At the DFT-LDA level, wurtzite AlN with Y on 8.33% of the cation sites ((0001) film at -3% biaxial strain, one quasi-random Al44Y4N48 cell, uniform polarization reversal through the layered hexagonal structure) shows a half the switched polarization along c of 144.2 μC cm⁻².